GdLuO3 (Pnma, no. 62), neutral gadolinium vacancy, Gd-rich chemical potentials | r2SCAN meta-GGA (remark: Another defect let the crystal relax to a form that is 4 meV per atom lower, so the crystal is unstable at 0 K, and these numbers are for the undistorted form) | defect formation energy without geometry optimisation: 14.46 eV | change in total magnetic moment: 6 μB
BaCu(CO3)F2 (Pbcm), neutral C vacancy, C-rich | r2SCAN meta-GGA | defect formation energy without geometry optimisation: 9.86 eV | change in total magnetic moment: 0.0 μB
Ba3Nb16O23 (Cmmm, no. 65), neutral niobium vacancy, 4h site at (0.33, 0, 0.5), Nb-rich conditions | r2SCAN meta-GGA | defect formation energy without geometry optimisation: 3.01 eV | change in total magnetic moment: 0.0 μB
V2IrB2 (Pnnm, no. 58), neutral vanadium vacancy, Wyckoff site 4g, x = 0.32, y = 0.87, z = 0, vanadium-rich environment | r2SCAN meta-GGA | defect formation energy without geometry optimisation: 3.36 eV | change in total magnetic moment: 0.0 μB
Heusler Co2ZrAl, neutral aluminum vacancy, Al-rich chemical potentials | r2SCAN meta-GGA (remark: ends as Co on Al's site beside a vacancy of Co) | defect formation energy without geometry optimisation: 4.39 eV | change in total magnetic moment: 0.7 μB
ZrAu4 (Pnma, no. 62), neutral zirconium vacancy, Zr-rich chemical potentials | r2SCAN meta-GGA | defect formation energy without geometry optimisation: 3.20 eV | change in total magnetic moment: 0.0 μB
Sc2Ni2Sn (P4/mbm, no. 127), neutral tin vacancy, Sn-rich chemical potentials | r2SCAN meta-GGA (remark: ends as Ni on Sn's site beside a vacancy of Ni) | defect formation energy without geometry optimisation: 3.19 eV | change in total magnetic moment: 0.0 μB
Ba3Al2N4 (Pnna), neutral Ba vacancy, site 8e at 0.12 0.16 0.41, Ba-rich | r2SCAN meta-GGA | defect formation energy without geometry optimisation: 5.28 eV | change in total magnetic moment: 0.0 μB
ZnPtF6 (R-3, no. 148), neutral fluorine vacancy, F-rich chemical potentials | r2SCAN meta-GGA | defect formation energy without geometry optimisation: 3.95 eV | change in total magnetic moment: 1 μB
τ-boride Ni20AlB14, neutral aluminum vacancy, Al-rich chemical potentials | r2SCAN meta-GGA | defect formation energy without geometry optimisation: 2.82 eV | change in total magnetic moment: 0.0 μB
Y2Ni3Si5 (Ibam, no. 72), neutral yttrium vacancy, Y-rich chemical potentials | r2SCAN meta-GGA | defect formation energy without geometry optimisation: 4.42 eV | change in total magnetic moment: 0.0 μB
Y2Rh3Sn5 (Cmc21, no. 36), neutral rhodium vacancy, under Rh-rich growth conditions, 4a site at x = 0, y = 0.11, z = 0.74 | r2SCAN meta-GGA | defect formation energy without geometry optimisation: 1.81 eV | change in total magnetic moment: 0.0 μB
rosiaite-type SrSb2O6, neutral oxygen vacancy, O-rich chemical potentials | r2SCAN meta-GGA | defect formation energy without geometry optimisation: 4.37 eV | change in total magnetic moment: 0.0 μB
Sr3Ru2O7 (Ccce), neutral O vacancy, site 16i at 0.21 0.15 0.04, O-rich | r2SCAN meta-GGA | defect formation energy without geometry optimisation: 4.33 eV | change in total magnetic moment: 0.0 μB
inverse spinel Zn2SnO4 (P4122, no. 91), neutral oxygen vacancy, 8d (0.01, 0.26, 0.76), O-rich chemical potentials | r2SCAN meta-GGA | defect formation energy without geometry optimisation: 4.64 eV | change in total magnetic moment: 0.0 μB
2H-WSe2 (P63/mmc), neutral Se vacancy, Se-rich | r2SCAN+rVV10 | defect formation energy without geometry optimisation: 3.44 eV | change in total magnetic moment: 0.0 μB
Cd2OS (I-42d, no. 122), neutral oxygen vacancy, O-rich chemical potentials | r2SCAN meta-GGA | defect formation energy without geometry optimisation: 3.31 eV | change in total magnetic moment: 0.0 μB
V2C (P-3m1), neutral V vacancy, V-rich | r2SCAN meta-GGA | defect formation energy without geometry optimisation: 5.18 eV | change in total magnetic moment: 0.0 μB
Hf2AlC MAX phase (P63/mmc, no. 194), neutral aluminum vacancy, Al-rich chemical potentials | r2SCAN meta-GGA | defect formation energy without geometry optimisation: 3.12 eV
Zr5Ge4 (P41212, no. 92), neutral zirconium vacancy, under Zr-rich growth conditions, 4a site at x = 0.17, y = 0.17, z = 0 | r2SCAN meta-GGA | defect formation energy without geometry optimisation: 3.00 eV | change in total magnetic moment: 0.0 μB
marcasite FeTe2 (Pnnm), neutral Te vacancy, Te-rich | r2SCAN meta-GGA | defect formation energy without geometry optimisation: 2.92 eV | change in total magnetic moment: 2 μB
BaBAsO5 (P3121, no. 152), neutral oxygen vacancy, 6c position, (x, y, z) = (0.15, 0.58, 0.32), oxygen-rich environment | r2SCAN meta-GGA | defect formation energy without geometry optimisation: 2.85 eV | change in total magnetic moment: 0.0 μB
Ag2GeO3 (P212121, no. 19), neutral germanium vacancy, Ge-rich chemical potentials | r2SCAN meta-GGA (remark: ends as Ag on Ge's site beside a vacancy of Ag) | defect formation energy without geometry optimisation: 10.25 eV | change in total magnetic moment: 3.8 μB